RPBE on r²SCAN+rVV10 geometries predicts that a wurtzite-type Al₀.₆₇Sc₀.₃₃N(0001) capacitor with N-terminated TiN(111) electrodes at zero bias (single-domain film of 8 cation layers, zigzag-chain ordering of the minority cation, abrupt interfaces, rocksalt TiN coherently strained to the film) (remark: the same calculation in HSE06 missed its lab check; the electrode is strained by up to 5.6%) has an electron barrier (interface that the polarization points away from) of 2.24 eV, an electron barrier (interface that the polarization points toward) of 2.25 eV, a hole barrier (interface that the polarization points away from) of 0.69 eV and a hole barrier (interface that the polarization points toward) of 0.69 eV.
RPBE on r²SCAN+rVV10 geometries predicts that a shorted capacitor of polar (Pca21) Hf0.5Zr0.5O2 (001) between Mo(110) electrodes (8 cation planes thick, ordered alloy, at -1% biaxial strain, bcc Mo strained to fit the film, abrupt single-domain model, polarization counted from cubic fluorite) (remark: the same calculation in HSE06 missed its lab check) has an electron barrier (interface that the polarization points away from) of 1.72 eV, an electron barrier (interface that the polarization points toward) of 1.71 eV, a hole barrier (interface that the polarization points away from) of 2.46 eV and a hole barrier (interface that the polarization points toward) of 2.46 eV.
r²SCAN+rVV10 gives a short-circuited SrIrO₃/PbZr₀.₅Ti₀.₅O₃/SrIrO₃ (001) capacitor with a tetragonal P4mm film and SrO-terminated electrodes (17 cation planes thick, ending in (Zr,Ti)O2, ordered alloy, cubic perovskite SrIrO3 strained to fit the film, abrupt single-domain model) (remark: the same calculation in HSE06 missed its lab check; sensitive to spin; a band edge is near the Fermi level in r2SCAN+rVV10, so carriers may spill into the film) an electron barrier (interface that the polarization points away from) of 2.36 eV, an electron barrier (interface that the polarization points toward) of 0.19 eV, a hole barrier (interface that the polarization points away from) of 0.48 eV and a hole barrier (interface that the polarization points toward) of 2.65 eV.
PBEsol with a finer k-mesh on r²SCAN+rVV10 geometries predicts that a shorted capacitor of tetragonal (P42/nmc) HfO2 (100) between Ti-ended TiN(111) electrodes (8 cation planes thick, clamped to the polar phase's lattice, pseudocubic indices, fourfold axis in the plane along the polar phase's long axis, rock-salt TiN strained to fit the film, abrupt single-domain model) (remark: the same calculation in HSE06 missed its lab check) has an electron barrier (mean of both interfaces) of 0.65 eV and a hole barrier (mean of both interfaces) of 3.88 eV.
r²SCAN+rVV10 gives a wurtzite Al₀.₆₇Sc₀.₃₃N(0001) film sandwiched between two Rh(110) electrodes under short-circuit boundary conditions (8-cation-layer monodomain film, zigzag-chain ordering of the minority cation, abrupt interfaces, face-centered cubic rhodium strained to match) (remark: the same calculation in HSE06 missed its lab check; the electrode is strained by up to 5.0%) an electron barrier (interface that the polarization points away from) of 1.93 eV, an electron barrier (interface that the polarization points toward) of 0.99 eV, a hole barrier (interface that the polarization points away from) of 1.11 eV and a hole barrier (interface that the polarization points toward) of 2.06 eV.
PBEsol on r²SCAN+rVV10 geometries gives a short-circuited W(110)/Hf₀.₅Zr₀.₅O₂(001)/W(110) capacitor with a polar Pca2_1 film (8 cation planes thick, ordered alloy, bcc W strained to fit the film, abrupt single-domain model, polarization counted from cubic fluorite, with 1/6 O removed for each outermost cation at its top interface, polarized away from the top interface) (remark: the same calculation in HSE06 missed its lab check) an electron barrier (interface that the polarization points away from) of 1.33 eV, an electron barrier (interface that the polarization points toward) of 1.62 eV, a hole barrier (interface that the polarization points away from) of 2.72 eV and a hole barrier (interface that the polarization points toward) of 2.43 eV.
TASK on r²SCAN+rVV10 geometries gives tetragonal (P4mm) BaTiO₃(001) sandwiched between short-circuited Pt(001) electrodes (21 cation planes thick, ending in TiO2, fcc Pt strained to fit the film, abrupt single-domain model) (remark: the same calculation in HSE06 missed its lab check; carriers spilled into the film in r2SCAN+rVV10, so barriers and fields reflect a pinned band edge, not the interface) an electron barrier (interface that the polarization points away from) of 0.48 eV, an electron barrier (interface that the polarization points toward) of -0.27 eV, a hole barrier (interface that the polarization points away from) of 2.13 eV and a hole barrier (interface that the polarization points toward) of 2.88 eV.
LDA on r²SCAN+rVV10 geometries predicts that a short-circuited SrRuO₃/PbTiO₃/SrRuO₃ (001) capacitor with a tetragonal P4mm film and RuO₂-terminated electrodes (single-domain PbO-terminated slab, 21 cation layers thick, cubic perovskite SrRuO₃ constrained to the slab's in-plane lattice, abrupt contacts) (remark: the same calculation in HSE06 missed its lab check; carriers spilled into the film in r2SCAN+rVV10, so barriers and fields reflect a pinned band edge, not the interface) has an electron barrier (interface that the polarization points away from) of 1.00 eV, an electron barrier (interface that the polarization points toward) of -0.19 eV, a hole barrier (interface that the polarization points away from) of 0.60 eV and a hole barrier (interface that the polarization points toward) of 1.79 eV.
PBEsol on r²SCAN+rVV10 geometries predicts that the short-circuited Ti/wz-Al₀.₆₇Sc₀.₃₃N/Ti heterostructure with all layers (0001)-oriented (hcp titanium contacts strained to fit a film 8 cation layers thick, ordered alloy with the less common cation in zigzag chains, single polarization domain) (remark: the same calculation in HSE06 missed its lab check; an electrode reconstructed; an interface reacted) has an electron barrier (interface that the polarization points away from) of 0.65 eV, an electron barrier (interface that the polarization points toward) of 0.86 eV, a hole barrier (interface that the polarization points away from) of 2.11 eV and a hole barrier (interface that the polarization points toward) of 1.90 eV.
HSE06 band edges on the r²SCAN+rVV10 line-up predicts that a short-circuited SrRuO₃/BaTiO₃/SrRuO₃ (001) capacitor with a tetragonal P4mm film and RuO₂-terminated electrodes (single-domain BaO-terminated slab, 21 cation layers thick, cubic perovskite SrRuO₃ constrained to the slab's in-plane lattice, abrupt contacts) (remark: this method missed its lab check; sensitive to spin; a band edge is near the Fermi level in r2SCAN+rVV10, so carriers may spill into the film) has an electron barrier (interface that the polarization points away from) of 1.51 eV, an electron barrier (interface that the polarization points toward) of 0.66 eV, a hole barrier (interface that the polarization points away from) of 1.81 eV and a hole barrier (interface that the polarization points toward) of 2.66 eV.
PBEsol in Quantum ESPRESSO on r²SCAN+rVV10 geometries gives a wurtzite-type GaN(0001) capacitor with Nb-terminated NbN(111) electrodes at zero bias (thickness 8 cation planes, NaCl-type NbN strained to the film, monodomain) (remark: the same calculation in HSE06 missed its lab check; an interface reacted; a band edge is near the Fermi level in r2SCAN+rVV10, so carriers may spill into the film; in GaN, electron barriers came out too high and hole barriers too low) an electron barrier (interface that the polarization points away from) of 0.47 eV, an electron barrier (interface that the polarization points toward) of -0.07 eV, a hole barrier (interface that the polarization points away from) of 1.48 eV and a hole barrier (interface that the polarization points toward) of 2.02 eV.
PBEsol on r²SCAN+rVV10 geometries predicts that an MFM capacitor at V = 0 (film: Pca21 ZrO₂ (001), both electrodes: RuO₂ (100) with O termination) (8 cation planes thick, rutile RuO2 strained to fit the film, abrupt single-domain model, polarization counted from cubic fluorite, polarity named as it started) (remark: the same calculation in HSE06 missed its lab check; the film's middle turned into the tetragonal phase; an electrode reconstructed; sensitive to spin) has an electron barrier (interface that the polarization points away from) of 2.31 eV, an electron barrier (interface that the polarization points toward) of 2.38 eV, a hole barrier (interface that the polarization points away from) of 1.74 eV and a hole barrier (interface that the polarization points toward) of 1.68 eV.